Computed values

## BaSb$_2$O$_6$ [P$\bar{3}$1m]
PBEsol results
E$_{form}$: -2.02 eV atom⁻¹